We ran TASK on Zn_Hf near the a-HfO2/a-InGa3Zn2O8 interface (within a-InGa3Zn2O8, 0.1 Å beyond interface 1, first shell of 6 O) (remark: one site in one model; the glass itself may hold the carrier; includes a wider rearrangement of the stack; involves a charge at which the stack's own anions bond to each other; not converged with the cell's size; its depth differs with its charge; the same calculation in HSE06 missed its lab check) and found that its transition level above valence band of amorphous InGa3Zn2O8 (+1/-2) is 0.82 eV.
We ran LDA on polar orthorhombic (Pca21) ZrO2 with Zn on 3.12% of the cation sites and compensating vacancies on 1.56% of the O sites (uniform cation-plane-crossing switching path through Pbcm (oxygen crosses), (001) film, ε_biax = +2%, one quasirandom Zr31ZnO63 cell) (remark: the same calculation in r2SCAN+rVV10 missed its lab check; real films switch at far lower fields) and found that its intrinsic coercive field from the path's steepest slope (forward) is 13.0 MV/cm and its intrinsic coercive field from the path's steepest slope (backward) is 13.0 MV/cm.
When the gas-phase ligand-exchange reaction YCl3 + AlI3 → YCl2I + AlClI2 is calculated with ωB97M-V//ωB97X-D3(BJ) (remark: not checked against measurements), the reaction enthalpy at 298 K is -2.7 kJ/mol, the Gibbs energy of reaction at 100 °C and 1 bar is -9.6 kJ/mol, the Gibbs energy of reaction at 200 °C and 1 bar is -11.6 kJ/mol, the Gibbs energy of reaction at 300 °C and 1 bar is -13.6 kJ/mol and the Gibbs energy of reaction at 400 °C and 1 bar is -15.6 kJ/mol.
We ran HSE06 on r²SCAN+rVV10 geometries on polar orthorhombic (Pca21) Hf0.25Zr0.75O2 with Gd on 6.25% of the cation sites and compensating vacancies on 1.56% of the O sites (stress-free, one quasi-random Zr23Hf7Gd2O63 cell, lowest unconstrained path found for polarization reversal in 32 formula units) (remark: 4f levels left out) and found that its calculated band gap (at the transition state) is 5.21 eV.
When the band of the antisymmetric Ge-B stretch of BH2 bonded to two Ge (mixed with the motion of the slab's own bonds; one mode per cell) at the reacting site after the step B2H6(g) → BH3* + BH3(g) (at two bonded surface atoms (bare Ge and bare Ge)) on otherwise H-covered Ge(110) (1.4 nm² cell) is calculated with r²SCAN+rVV10 (remark: the product may have lower forms), the harmonic wavenumber is 308 cm-1 and the harmonic wavenumber with D in place of H is 288 cm-1.
We ran rev-vdW-DF2 on S/TiN(111) (Ti-terminated, clean), single adatom (remark: not checked against measurements; the program warned about an electronic state) and found that its adsorption energy from the free atom (negative if bound) is -6.902 eV.
When technetium incorporated on the tin sublattice (Tc_Sn) in rutile SnO2 (space group P42/mnm, no. 136) (charge +2, spin 1/2, about D2h symmetry) is calculated with HSE06, the net spin on all the O atoms is 0.11 electrons, the net spin on all the Sn atoms is 0.05 electrons and the net spin on all the Tc atoms is 0.84 electrons.
We ran r2SCAN on H interstitial near the amorphous La2O3/amorphous SiO2 interface (within amorphous La2O3, 5.3 Å off interface 2, attached to 1 O in charge state q = +1, to 3 La in charge state q = -1, electron chemical potential at the VBM of a-La2O3, H2 molecules as reference) (remark: one site in one model; the H stays a proton, with its electrons on the stack's own atoms; not converged with the cell's size; not checked against measurements) and found that its formation energy (charge 0) is 0.88 eV.